Calculated properties

## polar orthorhombic (Pca21) ZrO2 with Si on 6.25% of the cation sites, (111) film at -1% biaxial strain, one quasi-random Zr30Si2O64 cell
r2SCAN+rVV10 results
average Bader charge per Si atom: 3.31 e
average Bader charge per Zr atom: 2.69 e
average Bader charge per O atom: -1.36 e